Crystal	Symmetry	System	Functional	Remark	Result
diffusion of the Ta vacancy along the (10-12) twin boundary in WC-type TaN	-	-	DFT (r2SCAN)	not checked against measurements; the defect probably lies lower away from the boundary	migration barrier (along [1-210]) 2.50 eV; migration barrier (along [10-1-1]) 3.44 eV; migration barrier in the easiest direction minus the bulk's 0.45 eV; migration barrier in the easiest direction minus the bulk's, plus the segregation energy -0.21 eV
PtAl₂	Fm3̄m	K diffusing by the vacancy mechanism, on the Al sublattice, in a pair with one Al vacancy	RPBE on r2SCAN geometries	not checked against measurements; activation energies built on it missed their lab check	migration barrier (in all three dimensions) 1.43 eV
ScAl	Pm3̄m	Li diffusing by the vacancy mechanism, on the Sc sublattice, in a pair with one Sc vacancy	PBEsol on r2SCAN geometries	not checked against measurements; the whole cell distorts, so it may depend on the cell's size; an upper bound; activation energies built on it missed their lab check	migration barrier (in all three dimensions) 1.77 eV; top of the highest hop in which the guest moves (above the lowest guest-vacancy pair) 1.21 eV
diffusion of the pair of substitutional Cl and a vacancy on N sites along the Σ3 (111)[1-10] symmetric tilt grain boundary in rock-salt TiN	-	-	DFT (PBEsol)	not checked against measurements	migration barrier (along [1-10]) 3.29 eV; migration barrier (along [11-2]) 3.29 eV; migration barrier in the easiest direction minus the bulk's -0.17 eV; migration barrier in the easiest direction minus the bulk's, plus the segregation energy -0.64 eV